compound; space group; functional; bulk modulus B [GPa]
Fe2CoNi2Pt; P4/mmm; DFT (r2SCAN); 206
Sc2Se3; R-3c; DFT (r2SCAN); 72